Simulation summary

We ran PBEsol on triclinic La2CoNiO5 (space group #2) (remark: doubtful) and found that its enthalpy of mixing ΔH_mix from the C2/c end members La2Ni2O5 and La2Co2O5 is 0.916 meV/atom.